DFT results

Formula; Symmetry; Functional; Calculated bandgap [eV]
BiIn2SbTe4; P2/m; HSE06; 0.00
AgFe2GaTe4; I-42m; HSE06; 1.93
Ca2Ir2Ga3; C2/m; r2SCAN; 0.00
Ti3Ni4Al; P4/mmm; r2SCAN; 0.00
Na6O(PO4)I; F-43m; HSE06; 4.06
MgCr2HfS6; R3; HSE06; 1.48
BaCu2F8; P-1; HSE06; 2.92
La3Au2In; P4/mmm; r2SCAN; 0.00
C7H5FO2; P2_1/c; HSE06; 4.37
Co2Fe3Sb(PO4)6; P1; HSE06; 3.81
Sr2La4Sn3O2; I4/mmm; HSE06; 0.00
GeSeS; P21/c; GW (G0W0@r²SCAN); 3.11